First-principles data

## YInO3 (R3c)
LDA results
remark: doubtful: it includes the strain energy of another functional's geometry
ΔH_mix relative to In₂O₃ (R3̄c) and Y₂O₃ (R3̄c): 14.15 meV/atom